Computed values

Formula; Case; Method; Remark; Total energy referenced to the polar configuration [meV per 10-atom cell]
single-layer CuScP2Se6 with the CuInP2S6 structure; in a form with the mobile ion in the middle plane, moved towards the other metal, on the polar form's lattice; PBEsol; not checked against measurements; -85.91